Simulation summary

Q: What does optB88-vdW//rev-vdW-DF2 give for Mo(CH2CHCH2)Cp(CO)2 adsorbed on Mo(321) precovered with 10.8 H per nm² (1.67 nm² cell) (remark: the same calculation in rev-vdW-DF2 missed its lab check on clean surfaces; an adsorbate's ring lies on the surface, and has nearly left its metal)?
A: The adsorption energy (negative if bound) is -2.30 eV.

Task: estimate the ωB97M-V//r2SCAN+rVV10 result for Ge(100)-(2×1) with one SH and one H on each dimer (SH all on the same side of the row) and adsorbed MoO$_2$Cl$_2$ (coverage 0.78 per nm², intact) (remark: not checked against measurements).
Answer: adsorption energy (negative if bound) -0.65 eV

Task: estimate the rev-vdW-DF2 result for Ni(CH2CHCH2)2 adsorbed on Ni/Si-terminated NiSi(111) precovered with 2.6 H per nm² (1.16 nm² cell) (remark: this method missed its lab check on clean surfaces; the layer rearranges into a higher form than its reference, and a lower one may exist).
Answer: adsorption energy (negative if bound) -2.32 eV and change in adsorption energy from the clean surface (positive if weaker) 0.89 eV

Task: estimate the r2SCAN+rVV10 result for ZnEt2 adsorbed on bare Nb(110) (coverage 0.81 per nm², intact) (remark: this method missed its lab check; at best metastable, as a reacted form is lower in r2SCAN+rVV10).
Answer: adsorption energy (negative if bound) -1.83 eV

Q: What does optB88-vdW//rev-vdW-DF2 give for adsorbed atomic F on Al-terminated Al$_3$Ta(110) precovered with 9.3 × 10¹⁴ C atoms/cm² (1.4 nm² cell) (remark: the same calculation in rev-vdW-DF2 missed its lab check on clean surfaces; the surface itself rearranges; the layer rearranges into a lower form than its reference; the search may have missed a lower arrangement of the layer; may include a further rebuilding of the surface)?
A: The adsorption energy (negative if bound) is -6.82 eV and the change in adsorption energy from the clean surface (positive if weaker) is -1.23 eV.

Task: estimate the optB88-vdW//rev-vdW-DF2 result for the O$_2$ adsorbate on ruthenium (10-15) with ethylbenzene preadsorbed at an areal density of 1.8 nm⁻² (1.69 nm² cell, PhEt: ethylbenzene) (remark: the same calculation in rev-vdW-DF2 missed its lab check on clean surfaces; an adsorbed state may be short-lived; only a state on top of the layer, and a chemisorbed one may have been missed; it may split as it lands).
Answer: adsorption energy (negative if bound) -0.37 eV

Task: estimate the rev-vdW-DF2//r2SCAN+rVV10 result for hydroxylated β-Ga$_2$O$_3$(010) (5.8 terminal + 5.8 bridging OH per nm²) with adsorbed WCl$_5$ (coverage 0.73 per nm², intact) (remark: not checked against measurements; a bond of the surface opens).
Answer: adsorption energy (negative if bound) -2.16 eV

Task: estimate the rev-vdW-DF2//r2SCAN+rVV10 result for ZrCp(NMe2)3 adsorbed on bare Si0.5Ge0.5(100), with buckled dimers (p(2×2)) (coverage 0.82 per nm², intact) (remark: the same calculation in r2SCAN+rVV10 missed its lab check; partly dissociated, with a bond stretched by over 18%; one random arrangement of the alloy).
Answer: adsorption energy (negative if bound) -2.69 eV

Q: What does optB88-vdW//rev-vdW-DF2 give for Al(C2H5)2Cl adsorbed on Al-terminated D023-ZrAl3(110) (remark: the same calculation in rev-vdW-DF2 missed its lab check; some starts fell apart, so it may be short-lived)?
A: The adsorption energy (negative if bound) is -1.62 eV and the formation energy (against Al(s), CH4(g), HCl(g) and H2(g)) is -0.12 eV.

Task: estimate the rev-vdW-DF2 result for Ni(EtCp)2 adsorbed on Al/Ni-terminated NiAl(110) precovered with 11.0 H per nm² (1.64 nm² cell) (remark: this method missed its lab check on clean surfaces).
Answer: adsorption energy (negative if bound) -0.91 eV and change in adsorption energy from the clean surface (positive if weaker) 0.13 eV

Q: What does RPBE//rev-vdW-DF2 give for cyclo[CH$_2$CHCHCH$_2$CHCHCHCH](ads) on Rh(100) (remark: the same calculation in rev-vdW-DF2 missed its lab check)?
A: The adsorption energy (negative if bound) is -1.55 eV and the formation energy (against CH4(g) and H2(g)) is 8.94 eV.

Q: What does ωB97M-V//r2SCAN+rVV10 give for W(NtBu)2(NMe2)2 adsorbed on bare GaAs(110) (coverage 0.55 per nm², intact) (remark: the same calculation in r2SCAN+rVV10 missed its lab check)?
A: The adsorption energy (negative if bound) is -1.64 eV.

Q: What does rev-vdW-DF2 give for SiCl$_4$* on Si-terminated PtSi(011) (b < a < c) at a preadsorbed F coverage of 5.1 nm⁻² (1.58 nm² cell) (remark: this method missed its lab check on clean surfaces)?
A: The adsorption energy (negative if bound) is -0.35 eV and the change in adsorption energy from the clean surface (positive if weaker) is 0.04 eV.

Task: estimate the RPA+rSE@PBEsol//r2SCAN+rVV10 result for bare m-HfO$_2$(001) with adsorbed MoF$_6$ (coverage 0.95 per nm², intact) (remark: not checked against measurements; partly dissociated, with a bond stretched by over 18%; the surface is metastable, as it has a lower form; at best metastable, as a reacted form is lower in r2SCAN+rVV10; a bond of the surface opens).
Answer: adsorption energy (negative if bound) -2.79 eV

Task: estimate the r2SCAN+rVV10 result for Hf(NEtMe)4 adsorbed on α-cristobalite SiO2(101) with 4.9 F per nm² (coverage 0.61 per nm², intact) (remark: not checked against measurements).
Answer: adsorption energy (negative if bound) -0.92 eV

Q: What does optB88-vdW//rev-vdW-DF2 give for CO$_2$(ads) on Ir(100) (remark: the same calculation in rev-vdW-DF2 missed its lab check)?
A: The adsorption energy (negative if bound) is -0.24 eV and the formation energy (against H2O(g), CH4(g) and H2(g)) is 1.63 eV.

Task: estimate the RPBE//rev-vdW-DF2 result for MoCl4 adsorbed on Si-terminated Mo3Si(110) precovered with 8.9 Si per nm² (1.35 nm² cell) (remark: the same calculation in rev-vdW-DF2 missed its lab check on clean surfaces).
Answer: adsorption energy (negative if bound) -0.52 eV

Task: estimate the rev-vdW-DF2 result for AlCl3* on Al/Sc-terminated Al3Sc(111) with Sc* preadsorbed at 10.3 nm⁻² (slab area 1.16 × 10⁻¹⁴ cm² per cell) (remark: this method missed its lab check on clean surfaces; the program warned about an electronic state; an adsorbed state may be short-lived; it may split as it lands).
Answer: adsorption energy (negative if bound) -4.16 eV and change in adsorption energy from the clean surface (positive if weaker) -2.36 eV

Task: estimate the optB88-vdW//rev-vdW-DF2 result for Si$_2$Cl$_6$(ads) on NiSi$_2$(111) (Si-term., 1.7 PF$_3$/nm² preadsorbed) (1.15 nm² cell) (remark: the same calculation in rev-vdW-DF2 missed its lab check on clean surfaces).
Answer: adsorption energy (negative if bound) -0.82 eV and change in adsorption energy from the clean surface (positive if weaker) -0.17 eV

Task: estimate the RPA@PBEsol//r2SCAN+rVV10 result for MoOCl4 adsorbed on bare monoclinic ZrO2(-111) (coverage 0.75 per nm², intact) (remark: not checked against measurements; partly dissociated, with a bond stretched by over 18%).
Answer: adsorption energy (negative if bound) -2.91 eV

Task: estimate the RPBE-D3//r2SCAN+rVV10 result for O$_2$ adsorbed on GaN(10-10) with one OH on each top Ga and one H on each top N (coverage 1.01 per nm², intact) (remark: not checked against measurements).
Answer: adsorption energy (negative if bound) -0.12 eV

Task: estimate the r2SCAN+rVV10 result for N$_2$ on the fluorinated rutile TiO$_2$(110) surface carrying 5.2 terminal and 5.2 bridging F atoms per nm² (coverage 0.87 per nm², intact) (remark: not checked against measurements; depends on the slab's thickness; the surface is metastable, as it has a lower form).
Answer: adsorption energy (negative if bound) -0.12 eV

Q: What does optB88-vdW//rev-vdW-DF2 give for NH$_3$ adsorbed on the Si-terminated NbSi$_2$(10-12) surface pre-covered by 5.9 N nm⁻² (1.53 nm² cell) (remark: the same calculation in rev-vdW-DF2 missed its lab check on clean surfaces; the surface itself rearranges; the layer rearranges into a lower form than its reference; an adsorbed state may be short-lived)?
A: The adsorption energy (negative if bound) is -1.08 eV and the change in adsorption energy from the clean surface (positive if weaker) is -0.19 eV.

Q: What does r2SCAN+rVV10//rev-vdW-DF2 give for Al(CH3)2Cl adsorbed on Al-terminated γ-TiAl(110) precovered with 3.7 CH3CH(CH3)O per nm² (1.37 nm² cell) (remark: the same calculation in rev-vdW-DF2 missed its lab check on clean surfaces; an adsorbed state may be short-lived; the search may have missed a lower arrangement of the layer; the slab's lower magnetic state isn't used)?
A: The adsorption energy (negative if bound) is -0.51 eV.

Q: What does r2SCAN+rVV10//rev-vdW-DF2 give for RhCl(CO)2 adsorbed on Si-terminated MnP-type RhSi(011) (axes b < a < c) precovered with 12.6 Si per nm² (1.58 nm² cell) (remark: the same calculation in rev-vdW-DF2 missed its lab check on clean surfaces; the surface itself rearranges; an adsorbed state may be short-lived; it may split as it lands; the search may have missed a lower arrangement of the layer)?
A: The adsorption energy (negative if bound) is -3.55 eV and the change in adsorption energy from the clean surface (positive if weaker) is 0.28 eV.

Task: estimate the RPBE//rev-vdW-DF2 result for HCl adsorbed on Al/Ru-terminated RuAl(110) (remark: the same calculation in rev-vdW-DF2 missed its lab check).
Answer: adsorption energy (negative if bound) 0.01 eV

Q: What does rev-vdW-DF2//r2SCAN+rVV10 give for SiH$_2$I$_2$ on unpassivated AlN(10-10) (coverage 1.08 per nm², intact) (remark: not checked against measurements; at best metastable, as a reacted form is lower in r2SCAN+rVV10)?
A: The adsorption energy (negative if bound) is -2.99 eV.

Task: estimate the RPBE-D3//r2SCAN+rVV10 result for SiHCl3 adsorbed on amorphous Al2O3 with 7.2 F per nm² (coverage 0.90 per nm², intact) (remark: not checked against measurements; one small patch, and a learned potential made the glass; the surface is metastable, as it has a lower form; at best metastable, as a reacted form is lower in r2SCAN+rVV10).
Answer: adsorption energy (negative if bound) -0.58 eV

Task: estimate the optB88-vdW//rev-vdW-DF2 result for H-precovered (19.2 nm⁻²), Al-terminated θ-CuAl$_2$(001) with adsorbed HCl (1.46 nm² cell) (remark: the same calculation in rev-vdW-DF2 missed its lab check on clean surfaces).
Answer: adsorption energy (negative if bound) -0.20 eV

Q: What does r2SCAN+rVV10 give for isopropanol on bare platinum(111) (coverage 0.94 per nm², intact) (remark: this method missed its lab check)?
A: The adsorption energy (negative if bound) is -0.91 eV.

Q: What does ωB97M-V//r2SCAN+rVV10 give for EtOH adsorbed on bare 4H-SiC(11-20) (coverage 0.93 per nm², intact) (remark: the same calculation in r2SCAN+rVV10 missed its lab check; at best metastable, as a reacted form is lower in r2SCAN+rVV10)?
A: The adsorption energy (negative if bound) is -1.88 eV.

Q: What does rev-vdW-DF2 give for atomic I adsorbed on Si-terminated IrSi(011) (axes b < a < c) precovered with 2.5 CH2CHCH2 per nm² (1.57 nm² cell) (remark: this method missed its lab check on clean surfaces)?
A: The adsorption energy (negative if bound) is -2.51 eV and the change in adsorption energy from the clean surface (positive if weaker) is 0.04 eV.